Computed values

DFT-r2SCAN run on Sc3SiN, (100) thin film, approximately 9 Å thick, indexed in the ordered unit cell, with Lu on the outermost Sc sites finished: average DOS within approximately ±0.2 eV of the Fermi level = 0.790 states/eV per atom